{"formula": "clean TiN(100) surface", "case": "reaction RuCpEt(CO)2 → Ru(C5H5)(CO)2* + Et* (RuCpEt(CO)2 = dicarbonyl(cyclopentadienyl)(ethyl)ruthenium) at a full inhibitor layer of acetylacetone (enol) (bound by Hacac → C5H7O2* + ½ H2; 3.4 per nm²), lateral cell area 1.78 nm², under 10 Pa of gas", "xc": "transition-state theory on optB88-vdW//r2SCAN+rVV10", "remark": "not checked against measurements; from a constrained structure, not a true saddle; its electronic state is in doubt; the final products' energy is unknown; with estimated vibrations", "log10 of the net rate per site in s⁻¹, ignoring competing reactions (150 °C)": -53.0, "log10 of the net rate per site in s⁻¹, ignoring competing reactions (250 °C)": -42.9, "log10 of the net rate per site in s⁻¹, ignoring competing reactions (350 °C)": -36.1}
{"formula": "amorphous SiO2 with 4.1 OH per nm²", "case": "reaction O-H* + MoCl5 → O-MoCl4* + HCl at a full inhibitor layer of (dimethylamino)dimethyl(3,3,3-trifluoropropyl)silane (bound by SiMe2(C2H4CF3)(NMe2) + H* → SiC5H10F3* + C2H7N; 2.1 per nm²), 1.45 nm² cell, gas at 10 Pa", "xc": "transition-state theory on rev-vdW-DF2//r2SCAN+rVV10", "remark": "not checked against measurements; an unconfirmed saddle; one patch of a glass that a learned potential made; the slab has a lower form; with estimated vibrations", "log10 of the net rate per site in s⁻¹, ignoring competing reactions (250 °C)": -7.6, "log10 of the net rate per site in s⁻¹, ignoring competing reactions (400 °C)": -6.0, "log10 of the net rate per site in s⁻¹, ignoring competing reactions (550 °C)": -5.0}
{"formula": "bare Ru(0001)", "case": "reaction TiBr4 → TiBr4* (between the inhibitors) at a full inhibitor layer of (dimethylamino)trimethylsilane (bound by SiMe3(NMe2) → SiC5H14N* + ½ H2; 1.9 per nm²), 1.57 nm² cell, gas at 10 Pa", "xc": "transition-state theory on optB88-vdW//r2SCAN+rVV10", "remark": "not checked against measurements; from a constrained structure, not a true saddle; other bonds change too; the adsorbed precursor is ionized, so this holds only at about one per cell; the inhibitors move aside, over an unknown barrier; the product can fall back, so it assumes a further step that takes 1 s; the top may be a constrained point on the way into the layer; with estimated vibrations", "log10 of the net rate per site in s⁻¹, ignoring competing reactions (250 °C)": 4.1, "log10 of the net rate per site in s⁻¹, ignoring competing reactions (400 °C)": 2.9, "log10 of the net rate per site in s⁻¹, ignoring competing reactions (550 °C)": 0.0}
{"formula": "bare Pnma-NiSi(010) (b < a, c)", "case": "reaction Ru(tmm)(CO)3 → Ru(tmm)(CO)2* + CO* (Ru(tmm)(CO)3 = tricarbonyl(trimethylenemethane)ruthenium) at a full inhibitor layer of aniline (bound by aniline → C6H6N* + H*; 2.7 per nm²), less one molecule per cell,, lateral cell area 1.13 nm², under 10 Pa of gas", "xc": "transition-state theory on r2SCAN+rVV10", "remark": "not checked against measurements; from a constrained structure, not a true saddle; the product can fall back, so it assumes a further step that takes 1 s; the slab has a lower form; the top may be a constrained point on the way into the layer; with estimated vibrations", "log10 of the net rate per site in s⁻¹, ignoring competing reactions (150 °C)": -2.1, "log10 of the net rate per site in s⁻¹, ignoring competing reactions (250 °C)": -2.1}
{"formula": "amorphous WO3, OH coverage 4.1 nm⁻² (native WOx model)", "case": "reaction [C4H9O3P]H* + MoO2Cl2 → [C4H9O3P]MoO2Cl* + HCl at a full inhibitor layer of butylphosphonic acid (bound by BuPO3H2 + OH* → PC4H10O3* + H2O; 1.4 per nm²), lateral cell area 1.46 nm², under 10 Pa of gas", "xc": "transition-state theory on HSE06-D3(BJ)//r2SCAN+rVV10", "remark": "not checked against measurements; one patch of a glass that a learned potential made; with estimated vibrations", "log10 of the net rate per site in s⁻¹, ignoring competing reactions (250 °C)": 1.3, "log10 of the net rate per site in s⁻¹, ignoring competing reactions (400 °C)": 0.8, "log10 of the net rate per site in s⁻¹, ignoring competing reactions (550 °C)": 0.5}
{"formula": "β-Si3N4(0001) with 6.0 OH and 6.0 NH per nm², carrying the product of O-H* + RuCpEt(CO)2 → O-Ru(C5H5)(CO)2* + C2H6", "case": "reaction Ru(C5H5)(CO)2* + H2 → RuH(CO)2* + CpH, lateral cell area 1.50 nm², under 10 Pa of gas", "xc": "transition-state theory on ωB97M-V//r2SCAN+rVV10", "remark": "not checked against measurements; a lower path may exist; the slab has a lower form; with estimated vibrations", "log10 of the net rate per site in s⁻¹, ignoring competing reactions (150 °C)": -22.1, "log10 of the net rate per site in s⁻¹, ignoring competing reactions (250 °C)": -17.2, "log10 of the net rate per site in s⁻¹, ignoring competing reactions (350 °C)": -13.8, "log10 of the net rate per site in s⁻¹, ignoring competing reactions (450 °C)": -11.4}
{"formula": "bare Mo(110)", "case": "reaction Si(OH)(OtBu)3 → Si(OtBu)3* + OH* (Si(OH)(OtBu)3 = tris(tert-butoxy)(hydroxy)silane) at a full inhibitor layer of (dimethylamino)trimethylsilane (bound by SiMe3(NMe2) → SiC5H14N* + ½ H2; 2.0 per nm²), 1.54 nm² cell, gas at 10 Pa", "xc": "transition-state theory on rev-vdW-DF2//r2SCAN+rVV10", "remark": "not checked against measurements; a product has no bond to the surface, and might desorb; from a constrained structure, not a true saddle; other bonds change too; the inhibitors move aside, over an unknown barrier; with estimated vibrations", "log10 of the net rate per site in s⁻¹, ignoring competing reactions (150 °C)": -16.3, "log10 of the net rate per site in s⁻¹, ignoring competing reactions (250 °C)": -13.9, "log10 of the net rate per site in s⁻¹, ignoring competing reactions (350 °C)": -12.2}
{"formula": "Si(100)-(2×1), with one OH and one H on each dimer, and every OH on the same side of the row", "case": "reaction O-H* + HfCl4 → O-HfCl3* + HCl at a full inhibitor layer of (dimethylamino)trimethylsilane (bound by SiMe3(NMe2) + H* → SiC3H9* + C2H7N; 3.4 per nm²), less one molecule per cell,, 1.18 nm² cell, gas at 10 Pa", "xc": "transition-state theory on ωB97M-V//r2SCAN+rVV10", "remark": "not checked against measurements; from a constrained structure, not a true saddle; with estimated vibrations", "log10 of the net rate per site in s⁻¹, ignoring competing reactions (150 °C)": -0.7, "log10 of the net rate per site in s⁻¹, ignoring competing reactions (250 °C)": -0.4, "log10 of the net rate per site in s⁻¹, ignoring competing reactions (350 °C)": -0.5}
{"formula": "amorphous HfO2 with 6.7 OH per nm²", "case": "reaction O-H* + Hf(NMe2)4 → O-Hf(NMe2)3* + HNMe2 (Hf(NMe2)4 = tetrakis(dimethylamido)hafnium) at a full inhibitor layer of dichlorodimethylsilane (bound by SiMe2Cl2 + H* → SiC2H6Cl* + HCl; 3.3 per nm²), 1.19 nm² cell, gas at 10 Pa", "xc": "transition-state theory on optB88-vdW//r2SCAN+rVV10", "remark": "not checked against measurements; a surface atom is drawn up, over an unknown barrier; one patch of a glass that a learned potential made; with estimated vibrations", "log10 of the net rate per site in s⁻¹, ignoring competing reactions (150 °C)": -21.2, "log10 of the net rate per site in s⁻¹, ignoring competing reactions (250 °C)": -18.2, "log10 of the net rate per site in s⁻¹, ignoring competing reactions (350 °C)": -16.1}
{"formula": "bare Cu(111)", "case": "reaction HfCl4 → HfCl3* + Cl* at a full inhibitor layer of CF3C2H4SH (bound by CF3C2H4SH → C3H4SF3* + ½ H2; 6.1 per nm²), 1.48 nm² cell, gas at 10 Pa", "xc": "transition-state theory on r2SCAN+rVV10", "remark": "not checked against measurements; a higher saddle may lie on the way; a surface atom is drawn up, over an unknown barrier; an unconfirmed saddle; the product can fall back, so it assumes a further step that takes 1 s; with estimated vibrations", "log10 of the net rate per site in s⁻¹, ignoring competing reactions (150 °C)": -45.0, "log10 of the net rate per site in s⁻¹, ignoring competing reactions (250 °C)": -38.7, "log10 of the net rate per site in s⁻¹, ignoring competing reactions (350 °C)": -34.4}
{"formula": "model of the native oxide film on cobalt, wurtzite CoO(0001) with bridging OH at a surface density of 5.7 nm⁻²", "case": "reaction O-[C3H9Si]* + Ru(EtCp)2 → O-Ru(EtCp)* + [C3H9Si]EtCp (Ru(EtCp)2 = bis(ethylcyclopentadienyl)ruthenium) at a full inhibitor layer of (dimethylamino)trimethylsilane (bound by SiMe3(NMe2) + H* → SiC3H9* + C2H7N; 2.8 per nm²), lateral cell area 1.40 nm², under 10 Pa of gas", "xc": "transition-state theory on HSE06-D3(BJ)//r2SCAN+rVV10", "remark": "not checked against measurements; from a constrained structure, not a true saddle; the final products' energy is unknown; with estimated vibrations", "log10 of the net rate per site in s⁻¹, ignoring competing reactions (150 °C)": -72.8, "log10 of the net rate per site in s⁻¹, ignoring competing reactions (250 °C)": -59.1, "log10 of the net rate per site in s⁻¹, ignoring competing reactions (350 °C)": -49.8}
{"formula": "amorphous Al2O3 with 7.2 OH per nm²", "case": "reaction MoCl5 → MoCl4* + Cl* at a full inhibitor layer of FC6H4NH2 (bound by FC6H4NH2 + OH* → C6H5NF* + H2O; 3.6 per nm²), 1.11 nm² cell, gas at 10 Pa", "xc": "transition-state theory on HSE06-D3(BJ)//r2SCAN+rVV10", "remark": "not checked against measurements; an unconfirmed saddle; its electronic state is in doubt; one patch of a glass that a learned potential made; the adsorbed precursor is ionized, so this holds only at about one per cell; the product can fall back, so it assumes a further step that takes 1 s; the slab has a lower form; with estimated vibrations", "log10 of the net rate per site in s⁻¹, ignoring competing reactions (250 °C)": -11.3, "log10 of the net rate per site in s⁻¹, ignoring competing reactions (400 °C)": -11.8, "log10 of the net rate per site in s⁻¹, ignoring competing reactions (550 °C)": -12.1}
{"formula": "amorphous InGaZnO4 with 6.9 OH per nm²", "case": "reaction O-H* + Ru(tmm)(CO)3 → O-Ru(CO)3(tmm·H)* (Ru(tmm)(CO)3 = tricarbonyl(trimethylenemethane)ruthenium) at a full inhibitor layer of aniline (bound by aniline + OH* → C6H6N* + H2O; 4.3 per nm²), less one molecule per cell,, 1.16 nm² cell, gas at 10 Pa", "xc": "transition-state theory on optB88-vdW//r2SCAN+rVV10", "remark": "not checked against measurements; one patch of a glass that a learned potential made; other bonds change too; the product can fall back, so it assumes a further step that takes 1 s; the slab has a lower form; with estimated vibrations", "log10 of the net rate per site in s⁻¹, ignoring competing reactions (150 °C)": -16.7, "log10 of the net rate per site in s⁻¹, ignoring competing reactions (250 °C)": -16.2, "log10 of the net rate per site in s⁻¹, ignoring competing reactions (350 °C)": -15.8}
{"formula": "GaN(0001) with every outermost Ga atom capped, 75% by OH and 25% by H2O", "case": "reaction O-H* + RuO4 → O-RuO3(OH)*, lateral cell area 1.05 nm², under 10 Pa of gas", "xc": "transition-state theory on HSE06-D3(BJ)//r2SCAN+rVV10", "remark": "r2SCAN+rVV10 missed its lab check on sticking probabilities; a higher saddle may lie on the way; a lower path may exist; its electronic state is in doubt; other bonds change too; the polar slab has an unscreened field; the product can fall back, so it assumes a further step that takes 1 s; the slab has a lower form", "log10 of the net rate per site in s⁻¹, ignoring competing reactions (150 °C)": -18.6, "log10 of the net rate per site in s⁻¹, ignoring competing reactions (250 °C)": -17.5, "log10 of the net rate per site in s⁻¹, ignoring competing reactions (350 °C)": -16.8, "log10 of the net rate per site in s⁻¹, ignoring competing reactions (450 °C)": -16.3}
{"formula": "bare W(110)", "case": "reaction Hf(NMe2)4 → Hf(NMe2)3* + NMe2* (Hf(NMe2)4 = tetrakis(dimethylamido)hafnium) at a full inhibitor layer of aniline (bound by aniline → C6H6N* + ½ H2; 2.7 per nm²), 1.48 nm² cell, gas at 10 Pa", "xc": "transition-state theory on rev-vdW-DF2//r2SCAN+rVV10", "remark": "not checked against measurements; the inhibitors move aside, over an unknown barrier; the product can fall back, so it assumes a further step that takes 1 s; with estimated vibrations", "log10 of the net rate per site in s⁻¹, ignoring competing reactions (150 °C)": -19.1, "log10 of the net rate per site in s⁻¹, ignoring competing reactions (250 °C)": -17.8, "log10 of the net rate per site in s⁻¹, ignoring competing reactions (350 °C)": -18.0}
{"formula": "AlN(0001), with NH2 on three in four of the top Al atoms and NH3 on the rest, carrying the product of Ru(PhEt)(Et-chd) → Ru(PhEt)* + Et-chd", "case": "reaction Ru(PhEt)* + H2 → Ru(H2)* + PhEt (with the co-reactant's H-H bond parted), lateral cell area 1.00 nm², under 10 Pa of gas", "xc": "transition-state theory on optB88-vdW//r2SCAN+rVV10", "remark": "not checked against measurements; a higher saddle may lie on the way; a lower path may exist; includes a rearrangement of the surface; the polar slab has an unscreened field; the precursor's own reaction is doubtful", "log10 of the net rate per site in s⁻¹, ignoring competing reactions (150 °C)": -4.9, "log10 of the net rate per site in s⁻¹, ignoring competing reactions (250 °C)": -3.2, "log10 of the net rate per site in s⁻¹, ignoring competing reactions (350 °C)": -2.0, "log10 of the net rate per site in s⁻¹, ignoring competing reactions (450 °C)": -1.1}
{"formula": "(0001) facet of hexagonal La2O3 bearing 10.0 hydroxyl (OH) groups per square nanometer", "case": "reaction [C6H6N]* + MoCl5 → Cl* + [C6H6N]MoCl4 at a full inhibitor layer of aniline (bound by aniline + OH* → C6H6N* + H2O; 3.3 per nm²), lateral cell area 1.20 nm², under 10 Pa of gas", "xc": "transition-state theory on optB88-vdW//r2SCAN+rVV10", "remark": "not checked against measurements; from a constrained structure, not a true saddle; other bonds change too; the adsorbed precursor is ionized, so this holds only at about one per cell; the constraint may raise the top; the slab has a lower form; the surface has many forms, and lower ones may exist; with estimated vibrations", "log10 of the net rate per site in s⁻¹, ignoring competing reactions (250 °C)": 4.0, "log10 of the net rate per site in s⁻¹, ignoring competing reactions (400 °C)": 3.2, "log10 of the net rate per site in s⁻¹, ignoring competing reactions (550 °C)": 2.4}
{"formula": "clean Ir(111)", "case": "reaction [C5H14NSi]* + MoO2Cl2 → Cl* + [C5H14NSi]MoO2Cl* at a full inhibitor layer of (dimethylamino)trimethylsilane (bound by SiMe3(NMe2) → SiC5H14N* + ½ H2; 1.9 per nm²), lateral cell area 1.59 nm², under 10 Pa of gas", "xc": "transition-state theory on optB88-vdW//r2SCAN+rVV10", "remark": "not checked against measurements; an unconfirmed saddle; the product can fall back, so it assumes a further step that takes 1 s; with estimated vibrations", "log10 of the net rate per site in s⁻¹, ignoring competing reactions (250 °C)": -13.4, "log10 of the net rate per site in s⁻¹, ignoring competing reactions (400 °C)": -13.4, "log10 of the net rate per site in s⁻¹, ignoring competing reactions (550 °C)": -13.4}
{"formula": "disordered RuO2 layer on Ru(0001), with 3.8 OH per nm² (a model of ruthenium's native oxide)", "case": "reaction MoCl5 → MoCl4* + Cl* at a full inhibitor layer of acetylacetone (enol) (bound by Hacac + OH* → C5H7O2* + H2O; 2.5 per nm²), 1.57 nm² cell, gas at 10 Pa", "xc": "transition-state theory on rev-vdW-DF2//r2SCAN+rVV10", "remark": "not checked against measurements; its electronic state is in doubt; one patch of a glass that a learned potential made; the product can fall back, so it assumes a further step that takes 1 s; with estimated vibrations", "log10 of the net rate per site in s⁻¹, ignoring competing reactions (250 °C)": 2.8, "log10 of the net rate per site in s⁻¹, ignoring competing reactions (400 °C)": -0.9, "log10 of the net rate per site in s⁻¹, ignoring competing reactions (550 °C)": -3.4}
{"formula": "Mo native oxide, modeled as a-MoO3 with 4.1 OH/nm²", "case": "reaction C4H10O3P* + H2 → BuPO3H2 + H* at a full inhibitor layer of butylphosphonic acid (bound by BuPO3H2 + OH* → PC4H10O3* + H2O; 3.4 per nm²), lateral cell area 1.46 nm², under 10 Pa of gas", "xc": "transition-state theory on r2SCAN+rVV10", "remark": "this method missed its lab check on layers' densities and losses; an upper limit; from a constrained structure, not a true saddle; one patch of a glass that a learned potential made; the reference surface relaxed to a lower form; with estimated vibrations", "log10 of the net rate per site in s⁻¹, ignoring competing reactions (150 °C)": -14.6, "log10 of the net rate per site in s⁻¹, ignoring competing reactions (250 °C)": -10.0, "log10 of the net rate per site in s⁻¹, ignoring competing reactions (350 °C)": -7.5, "log10 of the net rate per site in s⁻¹, ignoring competing reactions (450 °C)": -5.8}
{"formula": "bare TiSi2(001) in the C54 phase", "case": "reaction C4H10O3P* + H2O → BuPO3H2 + OH* at a full inhibitor layer of butylphosphonic acid (bound by BuPO3H2 → PC4H10O3* + H*; 3.8 per nm²), lateral cell area 1.57 nm², under 10 Pa of gas", "xc": "transition-state theory on rev-vdW-DF2//r2SCAN+rVV10", "remark": "r2SCAN+rVV10 missed its lab check on layers' densities and losses; includes a rearrangement of the surface; the loss may only thin the layer; the saddle may be that of another motion; the slab has a lower form", "log10 of the net rate per site in s⁻¹, ignoring competing reactions (150 °C)": -23.5, "log10 of the net rate per site in s⁻¹, ignoring competing reactions (250 °C)": -17.3, "log10 of the net rate per site in s⁻¹, ignoring competing reactions (350 °C)": -13.1, "log10 of the net rate per site in s⁻¹, ignoring competing reactions (450 °C)": -10.1}